ZnSnAs1.25P0.75 in I-42d, random alloy by r²SCAN+rVV10 → E_form -0.25 eV/atom
Co7Mo6 mu phase (0001), top layer Mo, then Co by DFT (r2SCAN) → WF 4.50 eV
Lu0.375Bi0.625VO4 in I4_1/amd, random alloy by hybrid DFT (HSE06) → computed energy gap including spin-orbit interaction 3.92 eV, computed band gap bowing parameter 1.52 eV
SrNiRuO6 (strontium nickel ruthenium oxide) in C2, (001) slab, top layer a half layer of Sr, then 3 O by r²SCAN+U → surface formation energy 0.88 J/m2
LaMg2Ni9 in R-3m, Ni migration by the vacancy mechanism, path: the easiest that leads in all three directions by r²SCAN on a learned potential's paths → energy barrier for 3D migration 1.95 eV
monoclinic HfO2, Fe interstitial migration, 3+ charge state, unpaired electrons: 3 by hybrid DFT (HSE06) (remark: If the spin changes on the way, to 5 unpaired electrons, the barrier in r2SCAN could be as low as 3.09 eV; If the spin changes on the way, to 5 unpaired electrons, the barrier in HSE06 could be as low as 2.86 eV; this method missed its lab check) → migration energy Em for 3D transport 3.34 eV
BaMg2Ge2 (barium magnesium germanide) in I4/mmm, (001) slab, top layer a half layer of Ba, then Ge by DFT (r2SCAN) → half the trace of the surface stress tensor (tensile positive) 0.7 N/m
Cu2ZnSiSe3S in Cm, (001) surface, ending in half a plane of Cu over SeS, from the bulk band edges by DFT (r2SCAN) → conduction band minimum below the vacuum level 3.75 eV
Ba3C3N3Rh (0001) in P6_3/m, top layer Ba3C3N3Rh, then Ba3C3N3Rh by DFT (r2SCAN) → half the trace of the surface stress tensor (tensile positive) 0.6 N/m
AsSb3Se6 (001) in P2_1/m, top layer Se, then Sb and Se, from the bulk band edges by hybrid DFT (HSE06) → conduction band minimum below the vacuum level 4.58 eV
Bi2WO6 (bismuth tungsten oxide) in C2/m, (001) slab, top layer Bi, then O, from the bulk band edges by DFT (r2SCAN) → IP 5.59 eV
CaO7Si2Zr in C2, Zr_Si, in the growth that favours it most by r²SCAN with HSE06 band edges → energy of defect formation with the Fermi level at the gap centre 1.52 eV